Calculated properties

Within DFT-r2SCAN, Rb$_2$PdF$_3$Cl in Amm2 (remark: doubtful) is found to have a directional harmonic mean hole mass ⟨1/m$_h$*⟩⁻¹ of 2.083 m0. CaAlSnH in P3m1 was studied in mTASK, where its directional harmonic mean hole mass ⟨1/m$_h$*⟩⁻¹ equals 0.174 m0. Within MS0, Pb$_2$CdSn$_3$S$_6$ in C2/m is found to have a directional harmonic mean hole mass ⟨1/m$_h$*⟩⁻¹ of 0.203 m0. Bi$_4$Te$_4$I$_3$Cl in Cm was studied in vdW-DF3-opt1, where its directional harmonic mean hole mass ⟨1/m$_h$*⟩⁻¹ equals 0.733 m0. As$_4$Se$_4$Br$_3$Cl in Cm was studied in TASK, where its directional harmonic mean hole mass ⟨1/m$_h$*⟩⁻¹ equals 0.898 m0. Zn$_5$S$_2$SeTe$_2$ in R3m was studied in DFT-PBEsol, where its directional harmonic mean hole mass ⟨1/m$_h$*⟩⁻¹ equals 0.228 m0, its Voigt–Reuss–Hill shear modulus equals 27.57 GPa, its isotropic Young's modulus in the Voigt–Reuss–Hill (VRH) scheme equals 71.88 GPa, its C$_{11}$ equals 99.41 GPa and its C$_{12}$ equals 43.95 GPa. Within DFT (LDA), Ga$_2$TeS in P6$_3$mc is found to have a directional harmonic mean hole mass ⟨1/m$_h$*⟩⁻¹ of 0.322 m0, a Voigt–Reuss–Hill shear modulus of 18.73 GPa, an isotropic Young's modulus in the Voigt–Reuss–Hill (VRH) scheme of 47.05 GPa, a C$_{11}$ of 91.91 GPa and a C$_{12}$ of 24.12 GPa. Within TASK, Cd$_4$MgS$_3$Te$_2$ in R3m is found to have a directional harmonic mean hole mass ⟨1/m$_h$*⟩⁻¹ of 0.385 m0.